DFT results

crystal, symmetry, case, method, band gap in PBEsol [eV]
TiV3O, P4/nmm, compare: mixture, GGA-PBEsol, 0.00